crystal; space group; case; theory; remark; result
hexagonal perovskite Ta4Ba5O15; -; Nb at the Ba position (site 1 of 3), sublattice concentration 1/5; GGA-PBEsol; doubtful; largest spin moment on one atom 0.432 μB
HfTiC2; Pmmn; -; HSE; -; calculated band gap 0.00 eV
CuAsSe2; Pna2_1; -; GGA-PBEsol; -; "transverse speed of sound in a polycrystal 1.618 km/s; elastic Debye temperature 193.1 K"
Bi16Pt15AlYb16; I-43m; -; GGA-PBEsol; doubtful: two programs disagree under PBEsol; density of states within about 0.4 eV of the Fermi level 5.349 states/eV per atom
SnGe4Si; P3m1; As substituting for Ge (next to 1 Si and 3 Sn), 1 in 16; GGA-PBEsol; -; calculated gap between filled and empty levels 0.000 eV
VPd2Cu; P4/mmm; (110) surface, 7.7 Å film; DFT-LDA; -; work function 4.76 eV
ordered KAl0.5Ga0.5Se2; C2; -; r²SCAN; -; volume 30.2 Å³ per atom
PtZn3; I4/mmm; (100) surface, 5.6 Å film; r²SCAN; -; work function 4.53 eV
SnIrU; P-62m; (10-10) slab, 12.6-Å-thick slab; GGA-PBEsol; -; net magnetic moment 0.71 μB per atom
RhMgSi2; Cmcm; neutral missing Si atom, 32-atom supercell, elemental reference states; r2SCAN+SOC; doubtful: it includes the strain energy of another functional's geometry; formation energy 1.31 eV
SnCuPd2; P4/mmm; Ga at the Sn position, sublattice concentration 1/8; SOGGA; doubtful: it includes the strain energy of another functional's geometry; substitution energy -0.20 eV
YHSe2; -; neutral missing Y atom in a sheet, 32-atom supercell, elemental reference states; DFT-LDA; doubtful: it includes the strain energy of another functional's geometry; formation energy 7.09 eV